Within LAK on r²SCAN geometries, a Zn atom (neighbours O at 1.88, 1.88 and 2.07 Å; H at 1.64 Å; nearest metal Zn at 2.78 Å; 1.64 Å from the defect) at an O vacancy holding two H (charge +1; as two H on metals; the missing O was bonded to 2 Ga and 2 Zn; nearest metals Ga at 1.8 Å, Zn at 2.1 Å, Ga at 2.7 Å, Zn at 3.0 Å and Zn at 3.6 Å) in reduced-density amorphous InGaZnO4 (ρ = 5.24 g cm⁻³) (remark: a learned potential made the glass; the structure isn't a minimum in HSE06; this form is never the stable one in HSE06) is found to have a local s spin magnetization inside the PAW sphere of -0.011 electrons, a p contribution to the atom's net spin in its projector augmented-wave (PAW) sphere of 0.027 electrons and a d-orbital spin population in the atom's PAW sphere of 0.102 electrons.